| Formula | Case | Theory | Remark | Result |
|---|---|---|---|---|
| amorphous In-Ga-Zn-O (In:Ga:Zn = 1:1:2) | O atom (neighbours Zn at 1.94 Å (which has 4 O), Ga at 1.98 Å (4 O), In at 2.24 Å (5 O), In at 2.32 Å (6 O); 2.32 Å from the defect) at an O vacancy (charge +2; the missing O was bonded to 2 Ga and 1 Zn; nearest metals Ga at 2.1 Å, Zn at 2.4 Å, Zn at 3.1 Å, Ga at 3.2 Å and Zn at 3.5 Å), 1 eV broadening, energy scale calibrated to ZnO's measured peak | LAK with a full core hole on r2SCAN geometries | not checked against measurements; a learned potential made the glass | O K-edge XANES peak height (absolute cross section, peak 1 of 2) 1.45 Mb; maximum cross-section σ$_{max}$ of O K-edge absorption peak 2 of 2 0.62 Mb |
| low-density amorphous InGaZnO$_4$ (5.24 g/cm³) | O atom (neighbours Zn at 1.91 Å (which has 4 O), Zn at 1.97 Å (4 O), In at 2.11 Å (6 O)), defect-free, quenched sample 3, 1 eV broadening, energy scale calibrated to ZnO's measured peak | r2SCAN with a full core hole | not checked against measurements; a learned potential made the glass | O K-edge XANES peak height (absolute cross section, peak 1 of 2) 0.97 Mb; maximum cross-section σ$_{max}$ of O K-edge absorption peak 2 of 2 0.83 Mb |
| amorphous In-Ga-Zn-O (In:Ga:Zn = 1:2:1) | O atom (neighbours Zn at 1.98 Å (which has 5 O), Ga at 2.01 Å (5 O), In at 2.18 Å (5 O), In at 2.25 Å (5 O); 2.79 Å from the defect) at an O vacancy (charge +2; the missing O was bonded to 3 In; nearest metals In at 2.3 Å, In at 2.5 Å, In at 2.7 Å, Ga at 3.3 Å and Ga at 3.9 Å), 1 eV broadening, energy scale calibrated to ZnO's measured peak | r2SCAN with half a core hole | not checked against measurements; a learned potential made the glass | O K-edge XANES peak height (absolute cross section, peak 1 of 4) 1.07 Mb; maximum cross-section σ$_{max}$ of O K-edge absorption peak 2 of 4 0.70 Mb; σ$_{peak}$ (O K-edge XAS, peak 3 of 4) 0.71 Mb; O K-edge XAS intensity at the top of peak 4 of 4 (as a cross section) 0.56 Mb |
| amorphous In-Ga-Zn oxide (In:Ga:Zn = 4:1:1) | O atom (neighbours Ga at 1.94 Å (which has 6 O), In at 2.16 Å (6 O), In at 2.26 Å (6 O), In at 2.55 Å (6 O)), defect-free, quenched sample 4, 1 eV broadening, energy scale calibrated to ZnO's measured peak | r2SCAN with a full core hole | not checked against measurements; a learned potential made the glass | O K-edge XANES peak height (absolute cross section, peak 1 of 2) 0.92 Mb; maximum cross-section σ$_{max}$ of O K-edge absorption peak 2 of 2 0.79 Mb |
| amorphous In-Ga-O with In:Ga = 1:1 | O atom (neighbours Ga at 1.95 Å (which has 3 O), In at 2.23 Å (6 O), In at 2.23 Å (6 O), In at 2.37 Å (6 O); 2.6 Å from the defect) at an O vacancy (charge 0; the missing O was bonded to 1 In and 2 Ga; nearest metals Ga at 1.7 Å, Ga at 1.7 Å, In at 2.5 Å, In at 2.9 Å and Ga at 3.2 Å), 1 eV broadening, energy scale calibrated to ZnO's measured peak | r2SCAN with half a core hole | not checked against measurements; a learned potential made the glass | O K-edge XANES peak height (absolute cross section, peak 1 of 2) 1.40 Mb; maximum cross-section σ$_{max}$ of O K-edge absorption peak 2 of 2 0.87 Mb |
| amorphous In-Ga-Zn-O (In:Ga:Zn = 5:1:6) | O atom (neighbours Zn at 1.93 Å (which has 4 O), In at 2.08 Å (5 O), In at 2.19 Å (6 O)), defect-free, quenched sample 3, 1 eV broadening, energy scale calibrated to ZnO's measured peak | r2SCAN with a full core hole | not checked against measurements; a learned potential made the glass | O K-edge XANES peak height (absolute cross section, peak 1 of 4) 0.68 Mb; maximum cross-section σ$_{max}$ of O K-edge absorption peak 2 of 4 0.62 Mb; σ$_{peak}$ (O K-edge XAS, peak 3 of 4) 0.80 Mb; O K-edge XAS intensity at the top of peak 4 of 4 (as a cross section) 0.46 Mb |
| amorphous In-Ga-O with In:Ga = 3:1 | O atom (neighbours In at 2.08 Å (which has 5 O), In at 2.08 Å (5 O), In at 2.13 Å (6 O)), defect-free, quenched sample 2, 1 eV broadening, energy scale calibrated to ZnO's measured peak | LAK with a full core hole on r2SCAN geometries | not checked against measurements; a learned potential made the glass | O K-edge XANES peak height (absolute cross section, peak 1 of 3) 1.05 Mb; maximum cross-section σ$_{max}$ of O K-edge absorption peak 2 of 3 0.58 Mb; σ$_{peak}$ (O K-edge XAS, peak 3 of 3) 0.49 Mb |
| amorphous In2O3 | O atom (neighbours In at 2.06 Å (which has 4 O), In at 2.21 Å (4 O), In at 2.24 Å (5 O); 2.84 Å from the defect) at an O vacancy (charge 0; the missing O was bonded to 3 In; nearest metals In at 1.7 Å, In at 2.0 Å, In at 2.6 Å, In at 3.8 Å and In at 3.8 Å), 1 eV broadening, energy scale calibrated to ZnO's measured peak | r2SCAN with half a core hole | not checked against measurements; a learned potential made the glass; it may ionize in a larger cell | O K-edge XANES peak height (absolute cross section, peak 1 of 5) 0.75 Mb; maximum cross-section σ$_{max}$ of O K-edge absorption peak 2 of 5 0.98 Mb; σ$_{peak}$ (O K-edge XAS, peak 3 of 5) 0.89 Mb; O K-edge XAS intensity at the top of peak 4 of 5 (as a cross section) 0.55 Mb; O K-edge XAS intensity at the top of peak 5 of 5 (as a cross section) 0.41 Mb |
| amorphous In-Ga-Zn-O (In:Ga:Zn = 2:1:1) | mean spectrum of 8 random O atoms, defect-free, quenched sample 2, 1 eV broadening, energy scale calibrated to ZnO's measured peak | r2SCAN with half a core hole | not checked against measurements; a learned potential made the glass | O K-edge XANES peak height (absolute cross section, peak 1 of 2) 0.86 Mb; maximum cross-section σ$_{max}$ of O K-edge absorption peak 2 of 2 0.91 Mb |
| amorphous In-Ga-Zn-O (In:Ga:Zn = 5:1:3) | mean spectrum of 8 random O atoms, defect-free, quenched sample 3, 1 eV broadening, energy scale calibrated to ZnO's measured peak | r2SCAN with half a core hole | not checked against measurements; a learned potential made the glass | O K-edge XANES peak height (absolute cross section, peak 1 of 2) 0.94 Mb; maximum cross-section σ$_{max}$ of O K-edge absorption peak 2 of 2 0.83 Mb |
| amorphous In-Zn oxide (In:Zn = 1:3) | O atom (of a hydroxyl; neighbours Zn at 1.98 Å (which has 4 O), Zn at 2.05 Å (4 O), Zn at 2.21 Å (4 O); H at 0.969 Å; 0.97 Å from the defect) at interstitial H (charge +1; as a hydroxyl; nearest metals Zn at 2.4 Å, Zn at 2.4 Å, Zn at 2.5 Å, Zn at 2.9 Å and Zn at 2.9 Å), 1 eV broadening, energy scale calibrated to ZnO's measured peak | r2SCAN with half a core hole | not checked against measurements; a learned potential made the glass | O K-edge XANES peak height (absolute cross section, peak 1 of 2) 1.23 Mb; maximum cross-section σ$_{max}$ of O K-edge absorption peak 2 of 2 1.13 Mb |
| amorphous Ga$_2$O$_3$ | O atom (neighbours Ga at 1.83 Å (which has 4 O), Ga at 1.87 Å (4 O), Ga at 1.92 Å (5 O)), defect-free, quenched sample 2, 1 eV broadening, energy scale calibrated to ZnO's measured peak | r2SCAN with a full core hole | not checked against measurements; a learned potential made the glass | O K-edge XANES peak height (absolute cross section, peak 1 of 4) 1.01 Mb; maximum cross-section σ$_{max}$ of O K-edge absorption peak 2 of 4 0.92 Mb; σ$_{peak}$ (O K-edge XAS, peak 3 of 4) 0.76 Mb; O K-edge XAS intensity at the top of peak 4 of 4 (as a cross section) 0.76 Mb |
| amorphous In-Ga-Zn-O (In:Ga:Zn = 2:1:2) | O atom (neighbours Ga at 1.81 Å (which has 4 O), Ga at 1.85 Å (4 O), Zn at 1.95 Å (4 O)), defect-free, quenched sample 1, 1 eV broadening, energy scale calibrated to ZnO's measured peak | LAK with a full core hole on r2SCAN geometries | not checked against measurements; a learned potential made the glass | O K-edge XANES peak height (absolute cross section, peak 1 of 3) 1.03 Mb; maximum cross-section σ$_{max}$ of O K-edge absorption peak 2 of 3 0.97 Mb; σ$_{peak}$ (O K-edge XAS, peak 3 of 3) 0.47 Mb |
| amorphous In-Ga-Zn-O (In:Ga:Zn = 4:2:3) | O atom (neighbours Zn at 2.02 Å (which has 5 O), In at 2.09 Å (4 O), In at 2.32 Å (5 O), In at 2.33 Å (5 O); 2.53 Å from the defect) at an O vacancy (charge +2; the missing O was bonded to 1 In, 1 Ga and 1 Zn; nearest metals Zn at 2.1 Å, Ga at 2.4 Å, In at 2.5 Å, In at 3.0 Å and Zn at 3.0 Å), 1 eV broadening, energy scale calibrated to ZnO's measured peak | r2SCAN with half a core hole | not checked against measurements; a learned potential made the glass | O K-edge XANES peak height (absolute cross section, peak 1 of 4) 1.12 Mb; maximum cross-section σ$_{max}$ of O K-edge absorption peak 2 of 4 0.87 Mb; σ$_{peak}$ (O K-edge XAS, peak 3 of 4) 0.58 Mb; O K-edge XAS intensity at the top of peak 4 of 4 (as a cross section) 0.51 Mb |
| amorphous In-Ga-Zn oxide (In:Ga:Zn = 10:1:1) | O atom (neighbours In at 2.04 Å (which has 5 O), In at 2.08 Å (6 O), In at 2.09 Å (5 O)), defect-free, quenched sample 4, 1 eV broadening, energy scale calibrated to ZnO's measured peak | r2SCAN with half a core hole | not checked against measurements; a learned potential made the glass | O K-edge XANES peak height (absolute cross section, peak 1 of 3) 0.98 Mb; maximum cross-section σ$_{max}$ of O K-edge absorption peak 2 of 3 0.76 Mb; σ$_{peak}$ (O K-edge XAS, peak 3 of 3) 0.81 Mb |
| amorphous In-Ga-Zn-O (In:Ga:Zn = 3:1:2) | O atom (neighbours Zn at 2.01 Å (which has 4 O), In at 2.14 Å (5 O), In at 2.21 Å (6 O), In at 2.23 Å (5 O)), defect-free, quenched sample 4, 1 eV broadening, energy scale calibrated to ZnO's measured peak | LAK with a full core hole on r2SCAN geometries | not checked against measurements; a learned potential made the glass | O K-edge XANES peak height (absolute cross section, peak 1 of 3) 0.87 Mb; maximum cross-section σ$_{max}$ of O K-edge absorption peak 2 of 3 0.70 Mb; σ$_{peak}$ (O K-edge XAS, peak 3 of 3) 0.55 Mb |